With r2SCAN+rVV10, we obtain for monoclinic TlSbO2 in C2/c, #15 a density of 7.47 g/cm³, an energy above competing phases of 10 meV/atom and a cohesive energy of 3.93 eV/atom.

Calculations on Lu3Mg2Ga2TaO12 in I41/a with DFT (r2SCAN) yield a density of 7.61 g/cm³ and a cohesive energy of 6.31 eV/atom.

With DFT (r2SCAN), we obtain for orthorhombic Sr2Si5N8 in Pmn21, #31 a density of 3.90 g/cm³, an energy above competing phases of -48 meV/atom and a cohesive energy of 5.74 eV/atom.

Calculations on trigonal ScHf2Ge4VSe12 in P3, #143 with r2SCAN+rVV10 yield a density of 5.77 g/cm³, an energy above competing phases of 56 meV/atom, a cohesive energy of 4.46 eV/atom and a states at Fermi level of 0.23 per eV per atom.

With DFT (r2SCAN), we obtain for cubic SnRu in P213, #198 a density of 10.65 g/cm³, an energy above competing phases of 89 meV/atom and a cohesive energy of 4.81 eV/atom.

With DFT (r2SCAN), we obtain for trigonal HfAg2TeO6 in P-31c, #163 a density of 7.42 g/cm³, an energy above competing phases of 62 meV/atom and a cohesive energy of 4.70 eV/atom.

Calculations on rhombohedral Sn2K2O3 in R-3m, #166 with DFT (r2SCAN) yield a density of 4.05 g/cm³, an energy above competing phases of 6 meV/atom and a cohesive energy of 3.95 eV/atom. In the lab, it shows a density of 3.98 g/cm³ (rhombohedral).

Calculations on hexagonal NiCaO3 in P6322, #182 with DFT (r2SCAN) yield a density of 4.00 g/cm³, an energy above competing phases of -19 meV/atom and a cohesive energy of 4.98 eV/atom.

With r2SCAN+rVV10, we obtain for RbLi2Sc3O6 in R3m a density of 3.98 g/cm³, an energy above competing phases of 50 meV/atom and a cohesive energy of 5.97 eV/atom.

With DFT (r2SCAN), we obtain for GdCu18In9Ga8O36 in P1 a density of 6.40 g/cm³, an energy above competing phases of 49 meV/atom and a cohesive energy of 4.51 eV/atom.

With DFT (r2SCAN), we obtain for rhombohedral Th4N5 in R-3m, #166 a density of 10.74 g/cm³, an energy above competing phases of 44 meV/atom, a cohesive energy of 7.07 eV/atom and a states at Fermi level of 0.23 per eV per atom.

With DFT (r2SCAN), we obtain for orthorhombic GaLiSiO4 in Imma, #74 a density of 4.39 g/cm³, an energy above competing phases of 116 meV/atom and a cohesive energy of 5.40 eV/atom.